Simulation summary

According to HSE, Cs2CaH4 (I4/mmm) has a calculated direct band gap of 4.08 eV.
At the r²SCAN level, Hf6PtC4Cl3 (C2/m) shows a ρ_calc of 10.49 g/cc, an E_compound − E_competing phases of 98 meV per atom, an atomisation energy per atom of 6.90 eV atom⁻¹ and a Fermi-level density of states of 0.17 per eV per atom.